DFT results

| Crystal | Space group | Theory | Calculated energy gap [eV] | observed |
|---|---|---|---|---|
| Be31InPTe31 | P1 | r²SCAN | 2.19 | - |
| zinc molybdenum oxide | P2/c, no. 13 | HSE06 | 3.75 | band gap 3.22 eV (wolframite) |
| Zn23Cr7TiSnN32 | Cm, no. 8 | HSE06 | 2.02 | - |
| (NH4)6Rb3Mg7Ru2F27 | R-3, no. 148 | HSE06 | 4.16 | - |
| Li2GeSe3 | Cmc21 | r²SCAN | 2.02 | - |
| Ca5Cd3O8 | R-3m, no. 166 | r2SCAN+rVV10 | 2.85 | - |
| ordered Ge0.125Si0.875 | I-42m, no. 121 | r²SCAN | 0.69 | - |
| HfTi3PtB7 | P-3m1, no. 164 | r²SCAN | 0.00 | - |
| CuSi2P3 | Cc | r²SCAN | 0.53 | - |
| Ra9Sn4O17 | I-4 | HSE06 | 3.26 | - |
| CaBe8N6 | P-6, no. 174 | r2SCANh | 3.05 | - |
| K2CuSiO4 | Pca21 | HSE06 | 3.14 | - |